First-principles data

We ran r²SCAN on HSE06 geometries on a defect pair of a substitutional Sc impurity at the Ga site and a substitutional Cd impurity at the Ga site in wurtzite GaN (charge 0, spin 1/2, about Cs symmetry, nucleus: Ga with 4 N at 1.94 to 1.95 Å, 4.37 Å from the atom with the most spin, mean of 2 alike) (remark: the isotropic part lacks core polarization; in a test radical the isotropic part was over 25% off the all-electron value) and found that its Fermi contact term for ⁶⁹Ga is -14.3 MHz and its axial hyperfine coupling constant b of ⁶⁹Ga (with A∥ = a + 2b) is 0.74 MHz. When a defect pair of a substitutional N impurity at the O site and a substitutional Li impurity at the Ga site in monoclinic Ga2O3 (charge +1, spin 1, on the Ga site with 4 O at a mean 1.84 Å and the O site with 3 Ga at a mean 1.91 Å, about C1 symmetry, nucleus: Ga with 5 O at 1.92 to 2.04 Å and 1 N at 2.20 Å, 2.2 Å from the atom with the most spin) is calculated with HSE06 (remark: the isotropic part lacks core polarization), the Fermi contact term for ⁶⁹Ga is 36.7 MHz and the axial hyperfine coupling constant b of ⁶⁹Ga (with A∥ = a + 2b) is 8.13 MHz.